Computed values

* ordered Ge0.25Si0.75 in No. 115, Na_Si, ordered alloy, Wyckoff position 2g with 2 Si and 2 Ge neighbors at an average distance of 2.38 Å: r2SCAN (remark: this charge state isn't settled) r_min(Na–Si), charge state q = 0 2.66 Å, Na off-site displacement, q = 0 0.74 Å
* 3C-silicon carbide, Na_C: HSE06 r_min(Na–Si), charge state q = 0 2.35 Å, Na off-site displacement, q = 0 0.95 Å